With LAK on r2SCAN geometries, we obtain for an O atom (bonded to 1 In, 1 Ga and 1 Zn; 3.98 Å from the defect) at interstitial H (charge +1; as a hydroxyl; nearest metals Zn at 2.5 Å, In at 2.6 Å, Zn at 2.6 Å, Ga at 2.7 Å and Zn at 2.9 Å) in a-InGaZnO4 (low density, 5.53 g/cc) (remark: such values missed their lab check; a learned potential made the glass; the structure isn't a minimum in HSE06; includes a lasting rearrangement of the glass) a quadrupole coupling C_Q of ¹⁷O of 4.39 MHz. With HSE06 on r2SCAN geometries, we obtain for an O atom (bonded to 2 In and 1 Ga; 2.78 Å from the defect) at an O vacancy (charge +2; the missing O was bonded to 4 In; nearest metals In at 2.0 Å, In at 2.3 Å, In at 2.4 Å, In at 2.4 Å and Ga at 3.3 Å) in amorphous In-Ga-Zn oxide (In:Ga:Zn = 3:1:2) (remark: such values missed their lab check; a learned potential made the glass; includes a lasting rearrangement of the glass) a quadrupole coupling C_Q of ¹⁷O of 5.43 MHz. With LAK on r2SCAN geometries, we obtain for an O atom (bonded to 1 In and 2 Ga at 1.92 to 2.17 Å) in non-crystalline In–Ga–Zn oxide with [In]:[Ga]:[Zn] = 4:2:3 (pristine, quenched model 5) (remark: such values missed their lab check; a learned potential made the glass) a quadrupole coupling C_Q of ¹⁷O of 3.73 MHz. With LAK on r2SCAN geometries, we obtain for an O atom (bonded to 1 In, 1 Ga and 1 Zn; 3.25 Å from the defect) at interstitial H (charge +1; as a hydroxyl; nearest metals Ga at 2.5 Å, Zn at 2.7 Å, In at 2.8 Å, Ga at 3.4 Å and Ga at 3.4 Å) in amorphous In-Ga-Zn oxide (In:Ga:Zn = 1:3:2) (remark: such values missed their lab check; a learned potential made the glass) a quadrupole coupling C_Q of ¹⁷O of 4.95 MHz.